Calculated properties

Compound & Case & Functional & Result \\
\hline
[SbF2(OH)3]²⁻(aq) & roughly square pyramidal, singlet & B3LYP-D4/C-PCM with no outer waters & length of the shortest Sb–F bond 2.353 Å; maximum bond length r_max(Sb–F) 2.397 Å; smallest Sb–O bond length to a hydroxido ligand 2.052 Å; longest Sb–O(hydroxide) bond length 2.118 Å \\
[SbF3(H2O)2]⁰(aq) & roughly square pyramidal, singlet & B3LYP-D4/C-PCM with no outer waters & length of the shortest Sb–F bond 1.984 Å; maximum bond length r_max(Sb–F) 2.013 Å; r_min(Sb–O_water) 2.614 Å; longest Sb–water bond distance 2.621 Å \\